Calculated properties

gallium zinc oxide (amorphous, 1 Ga per 1 Zn), O atom (bonded to 1 Ga and 3 Zn at 1.93 to 2.16 Å), melt-quench model no. 8, without defects
functional: r²SCAN with semicore states
remark: such values missed their lab check; a learned potential made the glass
NQCC C_Q for ¹⁷O: 4.40 MHz

clean Cu2O(111) slab, reaction Cu* + HCl(g) + pyridine(g) → Cu vacancy holding 1 H + CuCl(py)(g) (py = pyridine) at a top Cu atom (originally bonded to 1 O), cell area 1.24 nm²
functional: RPBE//r²SCAN+rVV10
remark: not checked against measurements; its electronic state is in doubt
overall reaction energy, normalised to the number of atoms removed: -1.03 eV

reaction in which aqueous H2O2 oxidizes the silicon–silicon bond of the Si(SiH3)(SnH3)(OH)-SiH3 cluster model for SiGeSn, 3 extra explicit H2O, [etchant] = 1 M, multistep oxidation pathway
functional: r²SCAN-D4/SMD//B3LYP-D4
remark: this method missed its lab check
Gibbs free energy of the reactant complex relative to the separated reactants at 25 °C: 17.0 kJ/mol
Gibbs free energy difference ΔG at 25 °C of transition state 1 (Si-O formation accompanied by H transfer) with respect to the sum of the isolated reactants: 50.7 kJ/mol
Gibbs free energy change for forming the intermediate adduct from the separated reactants at 25 °C: 52.1 kJ/mol
G(TS2) − G(separated reactants) at 25 °C (TS2: Si–O formation, Si–Si and O–O cleavage, 2 H transfers): 58.4 kJ/mol
ΔG_PC relative to isolated reactants (T = 25 °C): -490.2 kJ/mol

gas-phase dissociative electron attachment e⁻ + P(OEt)3 → P(OEt)2 + OEt⁻
functional: CCSD(T)//ωB97X-D3(BJ)
remark: not checked against measurements
thermodynamic threshold (T = 0 K): 2.37 eV

bare (001) surface of monoclinic HfO2, surface Hf atom (bonded to 5 O, and to F of the adsorbate; 0.9 Å below the adsorbate-free surface's top heavy atom; Hf-O 2.01 to 2.19 Å, Hf-adsorbate F 2.12 Å) beside reacted hexafluorobutadiene (split into C4F4 (on Hf and O) and 2 × F (on Hf)), adsorbed at an areal density of 0.95/nm²
functional: HSE06 ΔSCF on r²SCAN+rVV10 geometries
remark: its lab check passed, but had no case like this; the surface is metastable, as it has a lower form; its calibration, in a metal, may not carry over; other products may be lower; less sure for a transition metal in a compound
binding energy E_b of the hafnium 4f7/2 level with respect to the vacuum level of the surface without adsorbates (calibrated to one measured line): 21.78 eV

thermal ALD of Rh on Rh(100) using Rh(CH2CHCH2)(CO)2 and CH3OH, doses: 10 Pa for 2 s then 100 Pa for 10 s, with 5 s purges
functional: a mean-field microkinetic model on rev-vdW-DF2 (worse than guessing on published processes)
remark: this model missed its lab check; the model has no sink for the precursor's carbon, so any that stays limits growth; saturation is unsure, as dense layers rebuild the surface; no growth of Rh, with solid C favoured; that may be false, as this functional puts deposition too far uphill
net areal density of Rh atoms added per cycle at 100 °C: 0.00 atoms/nm²
net areal density of Rh atoms added per cycle at 200 °C: 0.00 atoms/nm²
net areal density of Rh atoms added per cycle at 300 °C: 0.00 atoms/nm²
net areal density of Rh atoms added per cycle at 400 °C: 0.00 atoms/nm²

clean Ta-terminated θ-TaN(0001), ordered monolayer of the amine C8H19N (R-NH2 → RNH2*, R = octyl), 5.38 molecules/nm², 2 per cell
functional: r²SCAN+rVV10 on rev-vdW-DF2 geometries
remark: not checked against measurements; the uncoated surface has a lower, rebuilt form
monolayer formation energy per molecule from the uncoated substrate and the vapor (negative values favorable): -1.66 eV

clean InP(110), reaction Al(CH3)3(g) → Al(CH3)2* + CH3* (dissociative adsorption; Al(CH3)2 goes to the P atom and CH3 to the In atom) at two top atoms that face each other across a trough (bare In and bare P), 1.47 nm² cell
functional: rev-vdW-DF2//r²SCAN+rVV10
remark: not checked against measurements
pre-reaction adsorption energy (negative = energetically favorable): -1.24 eV

t-Hf0.5Zr0.5O2:Sr (P42/nmc) with 6.25% Sr on the cation sublattice and 3.12% charge-compensating V_O on the O sublattice, epitaxial constraint: polar phase (111), biaxial strain +2%, orientation of lowest energy for this phase, 1 SQS, Hf15Zr15Sr2O62
functional: HSE06 on r²SCAN+rVV10 geometries
remark: the same calculation in r2SCAN+rVV10 missed its lab check; the tetragonal cell is distorted, and is tetragonal only on average
relative energy (polar Pca2_1 film = 0): -17.7 meV per formula unit

Ti5Si3 (titanium silicide) [P6_3/mcm], C in an interstitial position (C_{i}), minimum-energy position, 6 Ti around C, diamond as the C source
functional: RPBE on rescaled r²SCAN geometries
remark: not checked against measurements
solution energy E_sol excluding zero-point energy: -1.81 eV

a-In–Ga–Zn–O with cation ratio In:Ga:Zn = 3:2:1, O atom (bonded to 3 In; 3.19 Å from the defect) at interstitial H (charge -1; as a hydroxyl; nearest metals Ga at 2.4 Å, In at 2.8 Å, Zn at 2.9 Å, Zn at 3.0 Å and Ga at 3.6 Å)
functional: r2SCAN
remark: not checked against measurements; a learned potential made the glass; it may ionize in a larger cell; metals trap two of the electrons, and in HSE06 such forms are almost never as stable as charge +1; includes a lasting rearrangement of the glass; without the cell's charged background, about 0.2 eV higher per unit of positive charge; with the core hole its sign may differ
O 1s binding energy shift without final-state effects, relative to the O average in the defect-free film: -0.75 eV
initial-state O 1s core-level binding energy shift relative to the same atom in the defect-free structure: -0.03 eV

bixbyite In2O3 [Ia-3], Mg on In's site next to Mg on In's site, charge -1, spin 1/2, on the In site with 6 O at a mean 2.18 Å and the In site with 6 O at a mean 2.19 Å, about C1 symmetry, nucleus: Mg with 6 O at 2.12 to 2.26 Å, part of the defect, 2.26 Å from the atom with the most spin
functional: HSE06
remark: this charge is never the stable one; the isotropic part lacks core polarization
²⁵Mg principal hyperfine coupling constant of smallest magnitude: 1.31 MHz
principal value of A(²⁵Mg) with the second-largest magnitude: 1.94 MHz
largest-magnitude principal value of the ²⁵Mg hyperfine tensor: 1.95 MHz

ZnI* → Zn* + I* on Cu(111)
functional: harmonic transition-state theory on r²SCAN+rVV10//rev-vdW-DF2
remark: the same calculation in rev-vdW-DF2 missed its lab check on barriers; no saddle was found on the path
log10 of the reverse rate coefficient in s⁻¹ per surface site at 300 °C, for unit coverages of the reacting species: 12.0

Fe [Im-3m], interstitial B, ferromagnetic, under 1 bar each of B2H6 and H2, if no compound forms
functional: PBEsol on rescaled RPBE geometries
remark: the same calculation in RPBE missed its lab check on heats of solution; beyond the dilute limit, so only a formal value
log₁₀ solubility of B (B/host atomic ratio) at 400 °C: -1.3
log₁₀ solubility of B (B/host atomic ratio) at 800 °C: 1.3

the reaction SiCl3N(C(CH3)(NCH(CH3)2))(CH(CH3)2)* → iPr-amd* + SiCl3* on Co/Si-terminated CoSi2(110), iPr-amd: N,N'-diisopropylacetamidinate
functional: rev-vdW-DF2
remark: this method missed its lab check; a lower, chelated state may have been missed; only an estimate, as no saddle converged
activation barrier relative to the adsorbed reactant: 0.91 eV

amorphous Ga-Zn oxide (Ga:Zn = 5:1), O atom (neighbours Ga at 1.91 Å (which has 4 O), Zn at 2.03 Å (4 O), Ga at 2.13 Å (5 O), Ga at 2.21 Å (5 O); 3.1 Å from the defect) at an O vacancy (charge +2; the missing O was bonded to 2 Ga and 1 Zn; nearest metals Zn at 2.2 Å, Ga at 2.4 Å, Ga at 2.9 Å, Zn at 3.3 Å and Ga at 3.3 Å)
functional: LAK with a full core hole on r²SCAN geometries
remark: such values missed their lab check; a learned potential made the glass; includes a lasting rearrangement of the glass
E_onset(with defect) − E_onset(without defect) for the same atom's O K-edge absorption: -0.16 eV
shift in the center of gravity of the O K-edge absorption relative to the same atom without the defect: -0.24 eV